Simulation summary

r2SCAN with half a core hole predicts that an O atom (neighbours Ga at 1.88 Å (which has 4 O), Ga at 1.91 Å (4 O), Zn at 1.91 Å (3 O); 2.35 Å from the defect) at an O vacancy (charge +2; the missing O was bonded to 1 Ga and 3 Zn; nearest metals Ga at 2.1 Å, Zn at 2.2 Å, Zn at 2.3 Å, Zn at 2.4 Å and Zn at 3.7 Å) in amorphous GaZnO_x (Ga/Zn = 1/1) (1 eV broadening, energies calibrated against the measured ZnO peak) (remark: not checked against measurements; a learned potential made the glass) has an O K-edge absorption cross section at the 1st of 3 peaks of 1.10 Mb, an O K-edge absorption cross section at the 2nd of 3 peaks of 0.78 Mb and an oxygen K-edge X-ray absorption cross section at peak 3 of 3 of 0.70 Mb.

r2SCAN with a full core hole gives an O atom (neighbours Ga at 1.83 Å (which has 4 O), Zn at 1.93 Å (4 O), Zn at 1.95 Å (4 O)) in low-density amorphous InGaZnO4 (5.24 g/cm³) (quenched structure 8, no defects, broadening of 1 eV, energy axis shifted so the ZnO peak matches experiment) (remark: not checked against measurements; a learned potential made the glass) an O K-edge absorption cross section at the 1st of 2 peaks of 1.23 Mb and an O K-edge absorption cross section at the 2nd of 2 peaks of 0.49 Mb.

LAK with a full core hole on r2SCAN geometries predicts that an O atom (neighbours Ga at 1.84 Å (which has 5 O), Ga at 1.86 Å (4 O), In at 2.15 Å (5 O)) in amorphous indium gallium zinc oxide with an atomic ratio of In:Ga:Zn = 1:2:1 (quenched structure 6, no defects, broadening of 1 eV, energy axis shifted so the ZnO peak matches experiment) (remark: not checked against measurements; a learned potential made the glass) has an O K-edge absorption cross section at the 1st of 3 peaks of 0.88 Mb, an O K-edge absorption cross section at the 2nd of 3 peaks of 1.10 Mb and an oxygen K-edge X-ray absorption cross section at peak 3 of 3 of 0.32 Mb.

r2SCAN with a full core hole predicts that an O atom (neighbours Ga at 1.89 Å (which has 4 O), Ga at 1.89 Å (4 O), In at 2.27 Å (5 O), In at 2.47 Å (6 O)) in amorphous InGaO_x (In/Ga = 2/1) (quenched structure 1, no defects, broadening of 1 eV, energy axis shifted so the ZnO peak matches experiment) (remark: not checked against measurements; a learned potential made the glass) has an O K-edge absorption cross section at the 1st of 3 peaks of 1.36 Mb, an O K-edge absorption cross section at the 2nd of 3 peaks of 1.17 Mb and an oxygen K-edge X-ray absorption cross section at peak 3 of 3 of 0.30 Mb.

r2SCAN with half a core hole gives an O atom (neighbours Zn at 1.90 Å (which has 4 O), Zn at 1.94 Å (3 O), Zn at 2.01 Å (4 O), Zn at 2.06 Å (3 O); 2.82 Å from the defect) at an O vacancy (charge 0; the missing O was bonded to 4 Zn; nearest metals Zn at 1.5 Å, Zn at 1.7 Å, Zn at 2.0 Å, Zn at 2.1 Å and Zn at 2.8 Å) in amorphous GaZnO_x (Ga/Zn = 1/5) (1 eV broadening, energies calibrated against the measured ZnO peak) (remark: not checked against measurements; a learned potential made the glass) an O K-edge absorption cross section at the 1st of 3 peaks of 1.14 Mb, an O K-edge absorption cross section at the 2nd of 3 peaks of 0.51 Mb and an oxygen K-edge X-ray absorption cross section at peak 3 of 3 of 0.49 Mb.

r2SCAN with half a core hole predicts that an O atom (neighbours Ga at 1.79 Å (which has 4 O), Zn at 2.05 Å (4 O), In at 2.15 Å (5 O), Zn at 2.39 Å (4 O)) in amorphous indium gallium zinc oxide with an atomic ratio of In:Ga:Zn = 1:1:2 (quenched structure 7, no defects, broadening of 1 eV, energy axis shifted so the ZnO peak matches experiment) (remark: not checked against measurements; a learned potential made the glass) has an O K-edge absorption cross section at the 1st of 3 peaks of 0.64 Mb, an O K-edge absorption cross section at the 2nd of 3 peaks of 0.83 Mb and an oxygen K-edge X-ray absorption cross section at peak 3 of 3 of 1.03 Mb.

LAK with a full core hole on r2SCAN geometries predicts that an O atom (neighbours Zn at 1.94 Å (which has 4 O), Zn at 1.94 Å (4 O), Zn at 2.10 Å (5 O), In at 2.23 Å (6 O)) in amorphous InZnO_x (In/Zn = 1/5) (quenched structure 3, no defects, broadening of 1 eV, energy axis shifted so the ZnO peak matches experiment) (remark: not checked against measurements; a learned potential made the glass) has an O K-edge absorption cross section at the 1st of 3 peaks of 1.20 Mb, an O K-edge absorption cross section at the 2nd of 3 peaks of 0.81 Mb and an oxygen K-edge X-ray absorption cross section at peak 3 of 3 of 0.41 Mb.

r2SCAN with a full core hole gives an O atom (neighbours In at 2.14 Å (which has 6 O), In at 2.21 Å (5 O), In at 2.27 Å (5 O), In at 2.36 Å (5 O); 1.92 Å from the defect) at an O vacancy (charge +2; the missing O was bonded to 2 In and 1 Zn; nearest metals In at 1.9 Å, Zn at 2.0 Å, In at 2.2 Å, In at 3.0 Å and In at 3.2 Å) in amorphous In-Zn oxide (In:Zn = 5:1) (1 eV broadening, energy scale calibrated to ZnO's measured peak) (remark: not checked against measurements; a learned potential made the glass; the structure isn't a minimum in HSE06) an O K-edge absorption cross section at the 1st of 2 peaks of 1.47 Mb and an O K-edge absorption cross section at the 2nd of 2 peaks of 0.68 Mb.

r2SCAN with half a core hole gives an O atom (neighbours Zn at 1.94 Å (which has 4 O), Zn at 2.02 Å (4 O), Zn at 2.13 Å (3 O), In at 2.15 Å (5 O); 2.59 Å from the defect) at an O vacancy (charge 0; the missing O was bonded to 1 In and 3 Zn; nearest metals Zn at 1.5 Å, Zn at 1.6 Å, Zn at 1.6 Å, In at 2.4 Å and Zn at 3.6 Å) in amorphous indium gallium zinc oxide with an atomic ratio of In:Ga:Zn = 1:1:4 (1 eV broadening, energies calibrated against the measured ZnO peak) (remark: not checked against measurements; a learned potential made the glass) an O K-edge absorption cross section at the 1st of 2 peaks of 1.30 Mb and an O K-edge absorption cross section at the 2nd of 2 peaks of 0.58 Mb.

r2SCAN with a full core hole predicts that an O atom (neighbours Ga at 1.88 Å (which has 4 O), Ga at 1.88 Å (5 O), Ga at 2.05 Å (6 O)) in amorphous GaZnO_x (Ga/Zn = 5/1) (defect-free, quenched sample 2, rearranged to a lower-energy structure, broadened by 1 eV, energy axis aligned to the experimental ZnO peak) (remark: not checked against measurements; a learned potential made the glass) has an O K-edge absorption cross section at the 1st of 2 peaks of 1.10 Mb and an O K-edge absorption cross section at the 2nd of 2 peaks of 0.92 Mb.

r2SCAN with a full core hole gives the mean spectrum of 8 random O atoms in amorphous In-Ga oxide (In:Ga = 1:5) (defect-free, quenched sample 6, 1 eV broadening, energy scale calibrated to ZnO's measured peak) (remark: not checked against measurements; a learned potential made the glass) a maximum cross section σ_max of the sole O K-edge absorption peak of 1.12 Mb.

r2SCAN with a full core hole predicts that an O atom (neighbours Zn at 1.98 Å (which has 4 O), Zn at 1.98 Å (4 O), Zn at 2.09 Å (4 O), In at 2.10 Å (5 O); 2.54 Å from the defect) at an O vacancy (charge +2; the missing O was bonded to 1 In, 1 Ga and 2 Zn; nearest metals Zn at 2.1 Å, Zn at 2.3 Å, In at 2.4 Å, Ga at 2.4 Å and Zn at 3.3 Å) in amorphous In-Ga-Zn oxide (In:Ga:Zn = 2:1:3) (1 eV broadening, energy scale calibrated to ZnO's measured peak) (remark: not checked against measurements; a learned potential made the glass) has an O K-edge absorption cross section at the 1st of 4 peaks of 0.97 Mb, an O K-edge absorption cross section at the 2nd of 4 peaks of 1.02 Mb, an oxygen K-edge X-ray absorption cross section at peak 3 of 4 of 0.83 Mb and a photoabsorption cross-section σ at O K-edge peak 4 of 4 of 0.48 Mb.

LAK with a full core hole on r2SCAN geometries predicts that an O atom (neighbours Ga at 1.84 Å (which has 4 O), Zn at 1.88 Å (4 O), Zn at 1.90 Å (4 O)) in amorphous Ga-Zn oxide (Ga:Zn = 1:2) (defect-free, quenched sample 5, 1 eV broadening, energy scale calibrated to ZnO's measured peak) (remark: not checked against measurements; a learned potential made the glass) has an O K-edge absorption cross section at the 1st of 4 peaks of 1.08 Mb, an O K-edge absorption cross section at the 2nd of 4 peaks of 0.94 Mb, an oxygen K-edge X-ray absorption cross section at peak 3 of 4 of 0.53 Mb and a photoabsorption cross-section σ at O K-edge peak 4 of 4 of 0.44 Mb.

LAK with a full core hole on r2SCAN geometries gives an O atom (neighbours In at 2.06 Å (which has 6 O), In at 2.08 Å (5 O), Zn at 2.09 Å (5 O), Zn at 2.20 Å (5 O)) in amorphous indium gallium zinc oxide with an atomic ratio of In:Ga:Zn = 2:1:2 (quenched structure 5, no defects, broadening of 1 eV, energy axis shifted so the ZnO peak matches experiment) (remark: not checked against measurements; a learned potential made the glass) an O K-edge absorption cross section at the 1st of 3 peaks of 0.93 Mb, an O K-edge absorption cross section at the 2nd of 3 peaks of 0.65 Mb and an oxygen K-edge X-ray absorption cross section at peak 3 of 3 of 0.64 Mb.

r2SCAN with a full core hole gives an O atom (neighbours In at 2.07 Å (which has 4 O), In at 2.15 Å (6 O), In at 2.24 Å (6 O), In at 2.30 Å (6 O)) in amorphous In-Zn oxide (In:Zn = 2:1) (defect-free, quenched sample 3, 1 eV broadening, energy scale calibrated to ZnO's measured peak) (remark: not checked against measurements; a learned potential made the glass) an O K-edge absorption cross section at the 1st of 3 peaks of 1.31 Mb, an O K-edge absorption cross section at the 2nd of 3 peaks of 0.67 Mb and an oxygen K-edge X-ray absorption cross section at peak 3 of 3 of 0.55 Mb.

r2SCAN with a full core hole predicts that an O atom (neighbours Zn at 2.03 Å (which has 4 O), Zn at 2.06 Å (4 O), Zn at 2.11 Å (5 O), In at 2.38 Å (6 O)) in amorphous InZnO_x (In/Zn = 1/2) (quenched structure 1, no defects, broadening of 1 eV, energy axis shifted so the ZnO peak matches experiment) (remark: not checked against measurements; a learned potential made the glass) has an O K-edge absorption cross section at the 1st of 2 peaks of 1.20 Mb and an O K-edge absorption cross section at the 2nd of 2 peaks of 0.78 Mb.